Simulation summary

Q: What does r²SCAN ΔSCF on r²SCAN+rVV10 geometries give for a surface Ni atom (bonded to 5 Si, and to N of the adsorbate; 1.7 Å below the adsorbate-free surface's top heavy atom) beside reacted NO (split into N (on Ni and Si) and O (on Si)) on bare NiSi(010), in the setting Pnma, whose b is the shortest axis (coverage 0.89 per nm²) (remark: its lab check passed, but had no case like this; the thin slab distorts; the surface is metastable, as it has a lower form; other products may be lower)?
A: The Ni 2p3/2 chemical shift referenced to the substrate's own Ni 2p3/2 line is -0.50 eV, the Ni 2p3/2 CLS in the initial-state approximation, relative to the substrate peak is -0.46 eV and the Ni 2p3/2 final-state shift vs. the substrate line is -0.04 eV.